{"formula": "SnPbSSe", "case": "neutral Pb-on-Se antisite defect (Pb_Se) in a sheet, 36-atom cell, from the pure elements", "xc": "r2SCAN meta-GGA", "remark": "doubtful: it includes the strain energy of another functional's geometry", "formation energy [eV]": 3.09}